{"formula": "galena (PbS)", "sg": "Fm-3m", "case": "Ag on Pb's site", "xc": "DD-RSH-CAM", "remark": "this method missed its lab check", "upper limit of the stable charge-state range [e]": 0.00, "lowest stable net charge [e]": -1}
{"formula": "cubic ordered Mg0.25Zn0.75Se", "sg": "P-43m, cubic", "case": "Ar at an interstitial site, alloy with an ordered atomic arrangement", "xc": "HSE06", "remark": "the carriers may be the host's own; a lower state may be missing; the guest may have taken a host atom's site; a further charge may be stable; this method missed its lab check", "upper limit of the stable charge-state range [e]": 2}